At the DFT (LDA) level, monoclinic C₆HF₅O (Cc, no. 9) (-3% uniaxial strain along [100], other dimensions held) shows an electron effective mass of 0.96 mₑ.

According to rev-vdW-DF2, monoclinic ScBr₂I (C2/m, no. 12) (+2.4% biaxial strain in the (001) plane) has an electron effective mass of 1.34 mₑ.

According to r²SCAN+D3(BJ), monoclinic C₃H₆O (P2₁/c, no. 14) has an electron effective mass of 3.16 mₑ.

According to DFT-r2SCAN, tetragonal Mg₄HgS₅ (I4̄, no. 82) (+4.5% uniaxial strain along [110]) has an electron effective mass of 0.31 mₑ.

According to DFT-r2SCAN, monoclinic LiSeAsS (Cm, no. 8) (-1% biaxial strain in the (100) plane) (remark: doubtful) has an electron effective mass of 0.11 mₑ.

According to HSE06+D3(BJ), triclinic C₂₂H₂₄Se₄ (P1̄, no. 2) (on the lattice of C22H24S4) (remark: doubtful) has an electron effective mass of 5.99 mₑ.

According to EV93, tetragonal AlAgMg₂Se₄ (I4̄2m, no. 121) has an electron effective mass of 0.21 mₑ.

At the DFT (LDA) level, trigonal RhBaO₆Br (P312, no. 149) shows an electron effective mass of 2.18 mₑ.

According to HSE06+D3(BJ), monoclinic C₂Sb₂O₆S₂ (C2/c, no. 15) (at 6 GPa) has an electron effective mass of 0.86 mₑ.

According to rev-vdW-DF2, monoclinic C₁₄H₄Se₁₂ (P2₁, no. 4) (on the lattice of C14H4S12) has an electron effective mass of 3.11 mₑ.

According to DFT-HSE06, BeMg3S2Se2 (R3m) (-0.75% biaxial strain in the (10-10) plane) has an electron effective mass of 0.26 mₑ.

According to DFT-r2SCAN, monoclinic WMoHf₂O₁₀ (Pm, no. 6) (+0.5% biaxial strain in the (001) plane) has an electron effective mass of 0.96 mₑ.

According to DFT-HSE06, cubic CoZrLiSi (F4̄3m, no. 216) (on the lattice of LiZrIrSi) has an electron effective mass of 1.08 mₑ.

At the DFT-PBEsol level, Rb2SrCaAsP (Pm) shows an electron effective mass of 0.24 mₑ.

According to DFT-HSE06, trigonal ZnLiNaO₂ (P3m1, no. 156) (-2.4% uniaxial strain along [0001]) has an electron effective mass of 0.32 mₑ.

According to DFT-r2SCAN, monoclinic Lu₂Ba₂O₅ (C2/m, no. 12) has an electron effective mass of 0.42 mₑ.

At the DFT-HSE06 level, orthorhombic Pb₃O₄ (Pbam, no. 55) (+0.5% uniaxial strain along [100]) shows an electron effective mass of 0.47 mₑ.

At the DFT-PBEsol level, monoclinic SnSi₃Te₈ (C2, no. 5) shows an electron effective mass of 0.31 mₑ.

At the AM05 level, orthorhombic SnCa₃F₂ (Cmcm, no. 63) (remark: doubtful) shows an electron effective mass of 0.54 mₑ.

According to DFT-PBEsol, rhombohedral Al₅Ga₂P₇ (R3m, no. 160) (+1% uniaxial strain along [11-20]) has an electron effective mass of 0.35 mₑ.

According to WC, tetragonal Cs₂SCl₂Br₄ (I4/mmm, no. 139) has an electron effective mass of 0.59 mₑ.

According to DFT-r2SCAN, thortveitite-type Mg₂As₂O₇ (C2/m, no. 12) has an electron effective mass of 0.42 mₑ.

According to DFT-r2SCAN, rhombohedral RbSbSeTe (R3m, no. 160) (on the lattice of KSbSeTe) has an electron effective mass of 0.17 mₑ.

At the TM level, cubic TiMg₆Se₈ (Fm3̄m, no. 225) shows an electron effective mass of 1.14 mₑ.

At the DFT-HSE06 level, tetragonal ZnBa₃P₂O (P4/mmm, no. 123) (at 1.5 GPa) shows an electron effective mass of 0.45 mₑ.

At the DFT (LDA) level, monoclinic C₈H₄N₂O₂ (P2₁/c, no. 14) shows an electron effective mass of 3.00 mₑ.

According to DFT-PBEsol, PbHgSe2 (Pnma) has an electron effective mass of 0.16 mₑ.

At the BEEF-vdW level, rhombohedral Al₇PAs₄Sb₂ (R3m, no. 160) shows an electron effective mass of 0.15 mₑ.

At the DFT-r2SCAN level, cubic LaOH (F4̄3m, no. 216) shows an electron effective mass of 0.97 mₑ.

At the N12 level, monoclinic BiAlO₃ (C2/m, no. 12) shows an electron effective mass of 0.77 mₑ.

According to SCAN+rVV10, rhombohedral Sr₂TeBr₂ (R3̄m, no. 166) has an electron effective mass of 0.58 mₑ.

According to HSE06+D3(BJ), orthorhombic SnO (Pmn2₁, no. 31) (+5.4% shear strain between [001] and [010]) (remark: doubtful: the differences between the cells may be largely numerical noise or rounding) has an electron effective mass of 0.34 mₑ.